cesium nickel gold sulfide (CsNi3AuS2) in R-3m, No. 166
functional: r2SCAN meta-GGA
remark: the magnetic order is undecided
magnetic moment: 0.23 μB/atom

Y3Ru2Si3 in Cmcm
functional: r2SCAN meta-GGA
volume: 19.3 Å³/atom

nickel copper aluminum silicide (NiCuAl2Si2) in R3m, No. 160
functional: r2SCAN meta-GGA
density: 4.56 g/cm³
energy above competing phases: 0 meV/atom
cohesive energy: 4.52 eV/atom
states at Fermi level: 0.17 per eV per atom

calcium scandium rhenium hydride (CaScReH6) in F-43m, No. 216
functional: PBEsol, quasi-harmonic to first order
mean linear thermal expansion at 300 K by PBEsol: 22.5 10⁻⁶/K
mean Grüneisen parameter at 300 K by PBEsol: 2.20

LiSi2As3 in Cc, No. 9
functional: GW (G0W0@r2SCAN)
calculated band gap: 1.45 eV

LaAuPb in F-43m
functional: r2SCAN meta-GGA
density: 10.28 g/cm³
states at Fermi level: 0.01 per eV per atom

MoTaSe3Cl in P3m1, No. 156
functional: r2SCAN+D4
volume: 20.9 Å³/atom

Ca2RhH7 in Imm2
functional: r2SCAN meta-GGA
volume: 12.3 Å³/atom